Within DFT-r2SCAN, Hf₅TiIn₄ (P4/mmm, no. 123) is found to have a mean imaginary part of the interband dielectric function from 800 to 2500 nm of 29.

Within r²SCAN+rVV10, Pt₂IrTe₆ (C2/m, no. 12) is found to have a mean imaginary part of the interband dielectric function from 800 to 2500 nm of 18.

La₂HfPt₄Si₃ (P4̄m2, no. 115) was studied in DFT-r2SCAN, where its mean imaginary part of the interband dielectric function from 800 to 2500 nm equals 31.

Within DFT-r2SCAN, Y₂PdSi₃ (Fmmm, no. 69) is found to have a mean imaginary part of the interband dielectric function from 800 to 2500 nm of 17.

Within DFT-r2SCAN, BaMgAl₂Si (Imm2, no. 44) is found to have a mean imaginary part of the interband dielectric function from 800 to 2500 nm of 24.

ScNb₂Ga₂ (P4/mbm, no. 127) was studied in DFT-r2SCAN, where its mean imaginary part of the interband dielectric function from 800 to 2500 nm equals 28.

Within DFT-r2SCAN, CaAu₁₂ (I4/mmm, no. 139) is found to have a mean imaginary part of the interband dielectric function from 800 to 2500 nm of 37.

Ta₂V₃Si (R3̄m, no. 166) was studied in DFT-r2SCAN, where its mean imaginary part of the interband dielectric function from 800 to 2500 nm equals 51.

La₂RhSi (Amm2, no. 38) was studied in DFT-r2SCAN, where its mean imaginary part of the interband dielectric function from 800 to 2500 nm equals 35.

Within DFT-r2SCAN, TiRhZn₆ (P6̄m2, no. 187) is found to have a mean imaginary part of the interband dielectric function from 800 to 2500 nm of 33.

Ce₂NiO₂Se₂ (P4̄m2, no. 115) was studied in DFT-r2SCAN, where its mean imaginary part of the interband dielectric function from 800 to 2500 nm equals 13.

Within DFT-r2SCAN, V₇Mo₃Cr₂ (I4/mmm, no. 139) is found to have a mean imaginary part of the interband dielectric function from 800 to 2500 nm of 46.

Sr3Mg4Ga4 (Immm) was studied in DFT-r2SCAN, where its mean imaginary part of the interband dielectric function from 800 to 2500 nm equals 22.

Within DFT-r2SCAN, Sc₂CoPt (P4/mmm, no. 123) is found to have a mean imaginary part of the interband dielectric function from 800 to 2500 nm of 15.

Within DFT-r2SCAN, ScSi₂ (C2/m, no. 12) is found to have a mean imaginary part of the interband dielectric function from 800 to 2500 nm of 41.

Within DFT-r2SCAN, La2Pt6AlB (I4mm) is found to have a mean imaginary part of the interband dielectric function from 800 to 2500 nm of 36.

MgIrZnSi (P6̄m2, no. 187) was studied in DFT-r2SCAN, where its mean imaginary part of the interband dielectric function from 800 to 2500 nm equals 8.6.

Within DFT-r2SCAN, YZnSi (I4₁md, no. 109) is found to have a mean imaginary part of the interband dielectric function from 800 to 2500 nm of 16.

Within DFT-r2SCAN, Pd3Au3In (R-3m) is found to have a mean imaginary part of the interband dielectric function from 800 to 2500 nm of 44.

Within DFT-r2SCAN, Y₄MgZn₃ (Pmmm, no. 47) is found to have a mean imaginary part of the interband dielectric function from 800 to 2500 nm of 17.

Nb2PtBe2 (P4/mbm) was studied in DFT-r2SCAN, where its mean imaginary part of the interband dielectric function from 800 to 2500 nm equals 37.

ScPd6Sn (P4/mmm) was studied in DFT-r2SCAN, where its mean imaginary part of the interband dielectric function from 800 to 2500 nm equals 33.

Within DFT-r2SCAN, Sc₂Ru₂Ga (Immm, no. 71) is found to have a mean imaginary part of the interband dielectric function from 800 to 2500 nm of 35.

LaPt₂SnSb (P4/nmm, no. 129) was studied in DFT-r2SCAN, where its mean imaginary part of the interband dielectric function from 800 to 2500 nm equals 22.

Sr₃Zn₂Bi₄ (C2/m, no. 12) was studied in r²SCAN+rVV10, where its mean imaginary part of the interband dielectric function from 800 to 2500 nm equals 4.5.

Within DFT-r2SCAN, TaSi (Immm, no. 71) is found to have a mean imaginary part of the interband dielectric function from 800 to 2500 nm of 32.

Sc2MgRh2 (Immm) was studied in DFT-r2SCAN, where its mean imaginary part of the interband dielectric function from 800 to 2500 nm equals 29.

Within DFT-r2SCAN, Hf₈C₄N (R3̄m, no. 166) is found to have a mean imaginary part of the interband dielectric function from 800 to 2500 nm of 33.

Within DFT-r2SCAN, TiRhCuZn (I4̄m2, no. 119) is found to have a mean imaginary part of the interband dielectric function from 800 to 2500 nm of 37.

Y2B5 (C2/c) was studied in DFT-r2SCAN, where its mean imaginary part of the interband dielectric function from 800 to 2500 nm equals 25.

Within r²SCAN+rVV10, Bi₂InSe₄ (R3̄m, no. 166) is found to have a mean imaginary part of the interband dielectric function from 800 to 2500 nm of 11.

Within DFT-r2SCAN, Y₂Rh₂Sn (C2/c, no. 15) is found to have a mean imaginary part of the interband dielectric function from 800 to 2500 nm of 35.